{"compound": "amorphous oxide with a metal composition of In:Ga:Zn = 2:3:1", "system": "O atom (bonded to 1 In and 2 Ga; 3.29 Å from the defect) at interstitial H (charge +1; as a hydroxyl; nearest metals Ga at 2.3 Å, Ga at 2.6 Å, In at 2.6 Å, In at 3.0 Å and Ga at 3.0 Å)", "method": "LAK on r2SCAN geometries", "remark": "such values missed their lab check; a learned potential made the glass", "¹⁷O quadrupole coupling C_Q (eQV_zz/h) [MHz]": 5.14}
{"compound": "amorphous oxide with a metal composition of In:Ga:Zn = 3:2:1", "system": "O atom (bonded to 2 In, 1 Ga and 1 Zn; 3.58 Å from the defect) at an O vacancy (charge +2; the missing O was bonded to 1 In, 2 Ga and 1 Zn; nearest metals Zn at 2.4 Å, Ga at 2.5 Å, In at 2.8 Å, Ga at 2.9 Å and Ga at 3.5 Å)", "method": "HSE06 on r2SCAN geometries", "remark": "such values missed their lab check; a learned potential made the glass; the sign means little, as η is near 1", "¹⁷O quadrupole coupling C_Q (eQV_zz/h) [MHz]": 2.27}